{"compound": "MgHf7O6N6", "space_group": "Pa-3", "method": "r²SCAN", "mean surface energy of the equilibrium shape [J/m²]": 1.51, "flatness of the equilibrium shape": 1, "elongation of the equilibrium shape": 1, "formation energy of a 5 nm particle [eV per atom]": -2.560}
{"compound": "TaTeI3 (110) surface", "space_group": "C2/c", "method": "r²SCAN", "surface energy [J/m2]": 0.05}